Simulation summary

formula & symmetry & case & theory & remark & result \\
\hline
α-Al2O3 & R-3c & N replacing O, q = +2, point group C1 & PBEsol at r²SCAN's lattice & - & bond length N-O (at the defect) 1.475 Å \\
hydrogenated amorphous silicon-carbon alloy (a-SiC:H) with 42 at.% H (model composition Si40C44H60) & - & one NH3 molecule, one supercell's bottleneck, ring window of 9 Si + 9 C atoms, centered 1.17 Å from the nearest atom of the guest-free host, minimum contact distance d(H–H) = 1.51 Å & r²SCAN+rVV10 & not checked against measurements; the glass is a bond-switching model; a lower path may be missing & barrier to permeation (highest point of the easiest path through the glass, relative to the free gas) 1.69 eV; barrier to diffusion (highest point of the easiest path through the glass, relative to the lowest site) 1.96 eV; zero-point correction to the barrier to permeation 0.12 eV \\
bare a-HfO2 & - & etch step *Hf + *OH + HBr(g) → *Hf-Br + H2O(g) (HBr turning OH into H2O; once the site has reacted with 1 HBr), 1.19 nm² surface cell & rev-vdW-DF2//r²SCAN+rVV10 & not checked against measurements; one patch of a glass that a learned potential made & adsorption energy before reaction (negative if bound) -0.61 eV; reaction energy (from the separated reactants to the separated products) 0.95 eV; reaction energy (from the separated reactants to the separated products, at the best site found) 0.45 eV; reaction energy (from the separated reactants to the adsorbed products, before desorption) 0.22 eV \\
F-covered W(110) (8.0 F atoms per nm² on the terrace) & - & etch step *WO2 + *F → WO2F(g) (the W is an adatom, and takes F from the terrace), 1.13 nm² surface cell & rev-vdW-DF2//r²SCAN+rVV10 & not checked against measurements & reaction energy (to the adsorbed products, before desorption) -0.03 eV; reaction energy (to the adsorbed product in its lowest form found) -0.34 eV \\
amorphous In-Ga oxide (In:Ga = 1:1) & - & In atom (bonded to 5 O at 2.04 to 2.25 Å), defect-free, quenched sample 4 & LAK on r²SCAN geometries & such values missed their lab check, which had only other elements; a learned potential made the glass & quadrupole coupling C_Q of ¹¹⁵In -336 MHz \\
amorphous In-Ga-Zn-O (In:Ga:Zn = 2:1:1) & - & In atom (bonded to 6 O at 2.11 to 2.47 Å), melt-quench model no. 3, without defects & r²SCAN with semicore states & such values missed their lab check, which had only other elements; a learned potential made the glass & quadrupole coupling C_Q of ¹¹⁵In -109 MHz \\
amorphous In-Ga-Zn-O (In:Ga:Zn = 1:1:4) & - & In atom (bonded to 5 O; 3.86 Å from the defect) at interstitial H (charge +1; as a hydroxyl; nearest metals Zn at 2.3 Å, Ga at 2.4 Å, Ga at 2.7 Å, Zn at 2.8 Å and Zn at 3.2 Å) & r²SCAN & such values missed their lab check, which had only other elements; a learned potential made the glass; includes a lasting rearrangement of the glass & quadrupole coupling C_Q of ¹¹⁵In 170 MHz; field-gradient asymmetry η 0.22 \\
amorphous In-Ga-Zn-O (In:Ga:Zn = 1:4:1) & - & O atom (bonded to 1 In, 2 Ga and 1 Zn at 1.97 to 2.07 Å), melt-quench model no. 1, without defects & r²SCAN & such values missed their lab check; a learned potential made the glass & quadrupole coupling C_Q of ¹⁷O 2.80 MHz; field-gradient asymmetry η 0.58 \\